[MACE-MPA-0 (machine-learned potential)] rhombohedral LAO (space group R-3c), uniaxial strain ∥ [11-20]: +0.75% (remark: without LO-TO splitting): highest-frequency Γ mode without LO–TO splitting = 712 cm-1
[GGA-PBEsol] TiNbCu4 (space group Amm2), (001)-plane biaxial strain: -0.5%: volume = 13 Å3/atom
[GGA-PBEsol] AlSc2GaN4 (space group C2/m): mass per unit volume = 5.020 g cm⁻³, average distance from each atom to its closest neighbor = 2.122 angstrom, lattice parameter a = 9.985 angstrom, lattice parameter b = 3.071 angstrom, lattice constant c = 5.320 angstrom, lattice angle β of the conventional cell = 100.3 deg
[r²SCAN] Tl2Y2S3O (space group Pm), using the K2Y2S3O cell parameters: average distance from each atom to its closest neighbor = 2.621 angstrom, mean radius of the first coordination shell around the thallium site = 3.070 angstrom